Calculated properties

InGaZnO4 in the amorphous state, O atom (neighbours Ga at 1.86 Å (which has 4 O), Zn at 2.02 Å (4 O), In at 2.19 Å (5 O), In at 2.26 Å (6 O); 2.57 Å from the defect) at an O vacancy (charge 0; the missing O was bonded to 2 In, 1 Ga and 1 Zn; nearest metals In at 2.1 Å, Zn at 2.2 Å, In at 2.3 Å, Ga at 2.4 Å and Zn at 3.3 Å), 1 eV broadening, energies calibrated against the measured ZnO peak by r2SCAN with a full core hole (remark: such values missed their lab check; a learned potential made the glass) → O K-edge onset energy (σ = 0.25 Mb) 532.13 eV, O K-edge XAS intensity-weighted average energy (IWAE, 528–548 eV) 538.61 eV, location of the 1st of 2 maxima in the O K-edge absorption cross-section 534.7 eV, O K-edge absorption peak energy (2nd of 2 peaks) 539.2 eV
a-InGaO (In:Ga = 1:1), O atom (neighbours Ga at 1.83 Å (which has 4 O), Ga at 1.83 Å (4 O), In at 2.11 Å (6 O)), defect-free quenched configuration #1, spectral broadening 1 eV, measured ZnO peak used as the energy calibration standard by LAK with a full core hole on r2SCAN geometries (remark: such values missed their lab check; a learned potential made the glass) → O K-edge onset energy (σ = 0.25 Mb) 532.78 eV, O K-edge XAS intensity-weighted average energy (IWAE, 528–548 eV) 538.62 eV, location of the 1st of 2 maxima in the O K-edge absorption cross-section 534.8 eV, O K-edge absorption peak energy (2nd of 2 peaks) 537.4 eV
amorphous 10:1:1 indium-gallium-zinc oxide, O atom (neighbours Ga at 2.05 Å (which has 6 O), In at 2.13 Å (6 O), In at 2.15 Å (5 O), In at 2.19 Å (6 O)), defect-free quenched configuration #3, spectral broadening 1 eV, measured ZnO peak used as the energy calibration standard by LAK with a full core hole on r2SCAN geometries (remark: such values missed their lab check; a learned potential made the glass) → O K-edge onset energy (σ = 0.25 Mb) 531.94 eV, O K-edge XAS intensity-weighted average energy (IWAE, 528–548 eV) 538.54 eV, location of the 1st of 3 maxima in the O K-edge absorption cross-section 533.4 eV, O K-edge absorption peak energy (2nd of 3 peaks) 535.7 eV, O K-edge XANES peak position (peak 3 of 3) 539.4 eV
amorphous 5:1:3 indium-gallium-zinc oxide, random O atom, undefected by r2SCAN with a full core hole (remark: such values missed their lab check; a learned potential made the glass) → onset energy E_onset of the O K absorption edge at 0.25 Mb (average of 32 site values, 1 eV broadening, calibrated against the measured ZnO peak) 531.75 eV, minimum O K-edge absorption onset over 32 sites (cross-section threshold 0.25 Mb, 1 eV broadening, calibrated to the measured ZnO peak) 530.94 eV, maximum O K-edge absorption onset over 32 sites (cross-section threshold 0.25 Mb, 1 eV broadening, calibrated to the measured ZnO peak) 533.12 eV, spread (1 s.d.) of the X-ray absorption onset at the oxygen K edge among 32 sites 0.46 eV, site-averaged oxygen K-edge X-ray absorption onset for the 3 atoms bound to 2 indium and 1 gallium (taken at 0.25 Mb after 1 eV broadening and calibration to the experimental peak of ZnO) 531.98 eV, O K-edge XAS leading-edge position at a cross section of 0.25 Mb, averaged across the 3 absorbing atoms each bonded to 2 In, 1 Ga and 1 Zn, with 1 eV broadening and energies calibrated to the measured ZnO peak 532.21 eV
amorphous In-Ga-Zn oxide (In:Ga:Zn = 2:1:2), O atom (neighbours Ga at 1.81 Å (which has 4 O), Ga at 1.88 Å (5 O), Zn at 1.93 Å (5 O)), defect-free, quenched sample 3, 1 eV broadening, energy scale calibrated to ZnO's measured peak by LAK with a full core hole on r2SCAN geometries (remark: such values missed their lab check; a learned potential made the glass) → O K-edge onset energy (σ = 0.25 Mb) 532.59 eV, O K-edge XAS intensity-weighted average energy (IWAE, 528–548 eV) 539.23 eV, location of the 1st of 3 maxima in the O K-edge absorption cross-section 534.5 eV, O K-edge absorption peak energy (2nd of 3 peaks) 540.0 eV, O K-edge XANES peak position (peak 3 of 3) 546.1 eV
amorphous In-Ga-Zn oxide (In:Ga:Zn = 1:3:6), O atom (neighbours Ga at 1.84 Å (which has 4 O), Ga at 1.87 Å (5 O), Zn at 1.92 Å (4 O)), defect-free, quenched sample 4, 1 eV broadening, energy scale calibrated to ZnO's measured peak by LAK with a full core hole on r2SCAN geometries (remark: such values missed their lab check; a learned potential made the glass) → O K-edge onset energy (σ = 0.25 Mb) 532.65 eV, O K-edge XAS intensity-weighted average energy (IWAE, 528–548 eV) 538.62 eV, location of the 1st of 2 maxima in the O K-edge absorption cross-section 537.3 eV, O K-edge absorption peak energy (2nd of 2 peaks) 542.1 eV